First-principles data

compound, system, functional, remark, result
the aqueous cleavage of the Si-N bond of Si(NHSiH3)3-NH2 (a cluster model of silicon nitride) by HF with acetic acid, "3 further explicit waters, etchant at 1 mol/L, its parts already together, associative path", PBE0-D3(BJ)/SMD//B3LYP-D4, this method missed its lab check; ωB97M-V's Si-N barriers are far below those from measured etch rates, "effective activation Gibbs energy at 25 °C (maximum rise above the lowest preceding minimum, reactants included) 30.3 kJ mol⁻¹; lg(k/s⁻¹) per bond from Eyring theory at 25 °C and c(preassociated etchant) = 1 mol/L 7.5"
the aqueous cleavage of the Si-O bond of Si(OH)3-OHf(OH)3 (a cluster model of a silicate of Hf) by HF, "3 further explicit waters, etchant at 1 mol/L, an alternative to the lowest path found, associative path", ωB97M-V/SMD//B3LYP-D4, "this method missed its lab check; the metal has fewer neighbors than in many solids, so may react far more easily than its film; the metal may hold too few waters; forms with a further bridge, which can be much lower, were left out", "effective activation Gibbs energy at 25 °C (maximum rise above the lowest preceding minimum, reactants included) 65.1 kJ mol⁻¹"
the aqueous cleavage of the Si-N bond of Si(NH2)3-NHSiH3 (a cluster model of silicon nitride) by HO2⁻ (keeping its O-O bond), "3 further explicit waters, etchant at 1 mol/L, associative path", PBE0-D3(BJ)/SMD//B3LYP-D4, this method missed its lab check; ωB97M-V's Si-N barriers are far below those from measured etch rates, "effective activation Gibbs energy at 25 °C (maximum rise above the lowest preceding minimum, reactants included) 55.6 kJ mol⁻¹; lg(k/s⁻¹) per bond from Eyring theory at 25 °C and c(etchant) = 1 mol/L 3.1"
Si-O bond-breaking step in wet etching of Ga silicate by aqueous H3PO4 (cluster model Si(OH)3-OGa(OH)2(H2O)), "3 further explicit waters, etchant at 1 mol/L, an alternative to the lowest path found, associative path", PBE0-D3(BJ)/SMD//B3LYP-D4, "this method missed its lab check; the metal has fewer neighbors than in many solids, so may react far more easily than its film; the metal may hold too few waters; forms with a further bridge, which can be much lower, were left out", "effective activation Gibbs energy at 25 °C (maximum rise above the lowest preceding minimum, reactants included) 58.9 kJ mol⁻¹"
wet chemical oxidation of the Si-Si bond of SiH(SiH3)2-SiH3 (Si cluster model) with aqueous H2O2, "3 further explicit waters, etchant at 1 mol/L, multistep oxidation", DLPNO-CCSD(T)/CBS//B3LYP-D4 plus ωB97M-V/SMD solvation, this method missed its lab check, "effective activation Gibbs energy at 25 °C (maximum rise above the lowest preceding minimum, reactants included) 137.5 kJ mol⁻¹; lg(k/s⁻¹) per bond from Eyring theory at 25 °C and c(etchant) = 1 mol/L -11.3"
"SiH2-Si bond cleavage on model Si(100) (edge of a Si10 cage, H caps, etchant: OH⁻, solvent: water)", "3 further explicit waters, etchant at 1 mol/L, associative path", ωB97M-V/SMD//B3LYP-D4, this method missed its lab check, "effective activation Gibbs energy at 25 °C (maximum rise above the lowest preceding minimum, reactants included) 50.3 kJ mol⁻¹; lg(k/s⁻¹) per bond from Eyring theory at 25 °C and c(etchant) = 1 mol/L 4.0; base-10 logarithm of the second-order rate constant per bond in L/(mol·s) from the Eyring equation at 25 °C and infinite dilution 4.0"
Si–N bond rupture upon H3PO4 attack on the silicon nitride model compound Si(NH2)3-NHSi(NH2)3 in aqueous media, "3 further explicit waters, etchant at 1 mol/L, associative path", PBE0-D3(BJ)/SMD//B3LYP-D4, "this method missed its lab check; probably overstates the barrier, as another protonated group would leave first; ωB97M-V's Si-N barriers are far below those from measured etch rates", "effective activation Gibbs energy at 25 °C (maximum rise above the lowest preceding minimum, reactants included) 26.4 kJ mol⁻¹; lg(k/s⁻¹) per bond from Eyring theory at 25 °C and c(etchant) = 1 mol/L 8.2"
the aqueous cleavage of the Si-N bond of Si(NH2)2(OH)-N(SiH3)2 (a cluster model of silicon nitride) by HF, "3 further explicit waters, etchant at 1 mol/L, an alternative to the lowest path found, associative path", ωB97M-V/SMD//B3LYP-D4, this method missed its lab check; ωB97M-V's Si-N barriers are far below those from measured etch rates, "effective activation Gibbs energy at 25 °C (maximum rise above the lowest preceding minimum, reactants included) 86.3 kJ mol⁻¹"